transition-state theory on optB88-vdW//r2SCAN+rVV10 predicts that the reaction Hf(NEtMe)4 → C12H31HfN4* + H* (by C-H scission; Hf(NEtMe)4 = tetrakis(ethylmethylamido)hafnium) at a full inhibitor layer of (dimethylamino)trimethylsilane (bound by SiMe3(NMe2) → SiC5H14N* + ½ H2; 2.0 per nm²) on bare W(110) (1.48 nm² cell, gas at 10 Pa) (remark: not checked against measurements; the inhibitors move aside, over an unknown barrier; with estimated vibrations) has a log10 of the reverse rate constant in s⁻¹ (250 °C) of 2.9 and a log10 of the reaction probability per collision (250 °C) of -13.7.